Calculated properties

Q: What does DFT-HSE06 give for O vacancy near the amorphous La2O3/amorphous HfO2 interface (d = 5.2 Å from interface 2 into a-HfO2, local coordination 3 × Hf) (remark: one site in one model; a metastable level; the glass itself may hold the carrier; includes a wider rearrangement of the stack; not converged with the cell's size; a lower structure may be missing; this method missed its lab check; includes rebonding)?
A: The optical (vertical) transition level ε_opt(+1→+2) with respect to the valence band maximum of amorphous La2O3 is 2.35 eV, the E(q = +2, geometry of q = +1) − E(q = +2, relaxed geometry) is 1.52 eV and the ΔQ between the relaxed geometries of charge states +2 and +1 is 6.4 amu^½ Å.

Q: What does DFT-HSE06 give for interstitial O near the a-La2O3/a-SiO2 interface (distance to interface 1 = 1.8 Å, in a-La2O3, CN(La) = 4 at q = +2, CN(La) = 4 at q = -2) (remark: one site in one model; a metastable level; includes a wider rearrangement of the stack; the defect moves or rebonds away from this site; not converged with the cell's size; this method missed its lab check; includes rebonding)?
A: The optical (vertical) transition level ε_opt(-1→-2) with respect to the valence band maximum of amorphous La2O3 is 2.95 eV, the E(q = -2, geometry of q = -1) − E(q = -2, relaxed geometry) is 1.83 eV and the ΔQ between the relaxed geometries of charge states -1 and -2 is 5.6 amu^½ Å.